First-principles data

gaseous SnMe3(NEt2), name: (diethylamido)trimethyltin by ωB97M-V//ωB97X-D3(BJ) => change in the cation's energy on relaxing from the neutral's geometry -0.57 eV
tetragonal (P42/nmc) HfO2 with Be on 3.12% of the cation sites and compensating vacancies on 1.56% of the O sites, clamped to the polar phase's (111) plane at +2% biaxial strain, in its own lowest orientation, one quasi-random Hf31BeO63 cell by DFT-LDA (remark: not checked against measurements; the tetragonal cell is distorted, and is tetragonal only on average) => mean optical permittivity 5.05
aluminum nitride (AlN), P-for-Al substitution, defect charge -2, P in a relaxed off-site position, scattering by free carriers excluded, 1e20 defects per cm³, mean over crystal directions by r²SCAN + T-matrix and Boltzmann transport (remark: this method missed its lab check on dopants that give free carriers; the defect's scattering is probably a little low) => lattice thermal conductivity at 300 K (free paths limited by boundaries to 20 nm) 24.3 W/(m K), lattice thermal conductivity at 300 K (free paths limited by boundaries to 100 nm) 43.9 W/(m K), lattice thermal conductivity at 300 K (free paths limited by boundaries to 1000 nm) 62.8 W/(m K)
O-covered W(110) (8.0 O atoms per nm² on the terrace), etch step *WO + *O → WO2(g) (the W is an adatom, and takes O from the terrace), periodic surface cell, 1.13 nm² in area by r²SCAN+rVV10 => Bader charge of the reacting O atom at the transition state -1.16 e